Simulation summary

Compound, Symmetry, Case, Method, Remark, Result
trigonal Mg3Y3PdGa2, P31m, "Ca_Y, 1 in every 9 substituted", HSE06 hybrid DFT, -, substitution energy 0.89 eV
TaMoSe3Te, Cm, "sheet, 1 layer", MS-B86bl, -, calculated band gap 0.19 eV
orthorhombic Ac4CoCl5, Immm, "(100)-oriented surface, t_film = 8.0 Å", vdW-DF2, -, ionization energy 3.20 eV
monoclinic Li3ScB2O6, P21/c, -, r2SCAN meta-GGA, -, lattice constant a 4.764 Å; lattice constant b 5.927 Å; lattice constant c 9.383 Å
monoclinic MoVS2Se2, Pm, "Va_Se^{0} (site 1 of 4), 24-atom cell, μi = μi(pure element)", r2SCAN meta-GGA, doubtful: it includes the strain energy of another functional's geometry, defect formation energy 1.92 eV
ScNi2Al3, P63/mmc, -, vdW-DF-cx, -, density of states within about 0.4 eV of the Fermi level 0.423 states/eV per atom
InGa4PAs4, Imm2, "(010) surface, 8.1 Å film", HSE06 hybrid DFT, -, calculated band gap 1.62 eV
tetragonal WIr2Ga, P4/mmm, "(110)-oriented surface, t_film = 6.0 Å", HSE06 hybrid DFT, -, density of states within about 0.2 eV of the Fermi level 0.621 states/eV per atom
orthorhombic Pb4SeS3, Cmmm, -, SevenNet-0 (machine-learned potential), -, shear modulus (Hill average) 21.99 GPa; Young's modulus (Hill average) 57.22 GPa; Poisson's ratio (Hill average) 0.301; longitudinal speed of sound in a polycrystal 3.212 km/s; transverse speed of sound in a polycrystal 1.714 km/s; elastic Debye temperature 188.1 K
tetragonal TaNi4Al5, P4/mmm, -, r²SCAN+rVV10, -, density of states within about 0.2 eV of the Fermi level 0.371 states/eV per atom
monoclinic KNa2Au3C6, C2/m, -, SOGGA, -, energy of formation 0.39 eV/atom
triclinic Pt5Se9Te, P1, "Nb_Pt (site 5 of 5), 1 in every 10 substituted", r²SCAN-L, -, density of states within about 0.4 eV of the Fermi level 0.306 states/eV per atom
Sn3PtS7Te, R3m, -, SCAN+rVV10, -, calculated widest gap near the Fermi level 0.528 eV; calculated gap between filled and empty levels 0.528 eV
monoclinic HfNb2TiO8, Pm, "N_O (site 1 of 8), 1 in every 16 substituted", r2SCAN meta-GGA, -, lattice constant a 6.434 Å; lattice constant b 4.004 Å; lattice constant c 8.617 Å; mean distance from the doped site to its 3 nearest neighbours 1.958 Å; change in volume per atom 1.167 %
triclinic Mg19Sn2In3, P1, far configuration, DFT (PBEsol), doubtful, interaction energy of the pair (negative for attraction) -0.103 eV
rhombohedral IrRh2Ni2Al5, R3m, -, DFT-LDA, -, density of states within about 0.4 eV of the Fermi level 0.400 states/eV per atom
tetragonal Ba2Nb5O9, P4/mmm, "W_Nb (5-fold site), 1 in every 10 substituted", HISS, doubtful, density of states within about 0.4 eV of the Fermi level 0.114 states/eV per atom
Ni3Cu4, C2/m, "(100) surface, 8.2 Å film", MEAM (force field), -, surface energy 1.47 J/m2
TiTaMoIr, -, "(110) film, roughly 9 Å in thickness, outermost Ir sites occupied by Rh", HSE06 hybrid DFT, -, work function 4.61 eV
tetragonal Pd5ZnP, P4/mmm, -, HSE06 hybrid DFT, -, density of states within about 0.4 eV of the Fermi level 0.280 states/eV per atom
Hf2Mo2C3, C2/m, -, PET-OMat-S (machine-learned potential), -, lowest optical phonon at the zone centre (negative if imaginary) 134.7 cm⁻¹
tetragonal Ni2AuIn, P4/mmm, "v_Ni^{0}, 32-atom cell, μi = μi(pure element)", WC, doubtful: it includes the strain energy of another functional's geometry, defect formation energy 0.54 eV
monoclinic ZrMoSe4, Cm, "sheet, 2L", r²SCAN+D3(BJ), -, cleavage energy 0.44 J/m2
Mg4Co, C2/c, "(001) surface, 11.7 Å film", r2SCAN meta-GGA, doubtful: it includes the strain energy of another functional's geometry, surface energy 0.96 J/m2